formula, space group, functional, Hill shear modulus [GPa], polycrystalline Young's modulus (Hill) [GPa], largest on-site spin moment [μ_B], Poisson's ratio (Voigt–Reuss–Hill average), aggregate compressional wave velocity VP [km/s], S-wave velocity of the polycrystalline material [km/s]
Cr2InGaO6, "Pm, no. 6", r2SCAN meta-GGA, 63.35, 170.0, 2.599, 0.342, 6.690, 3.278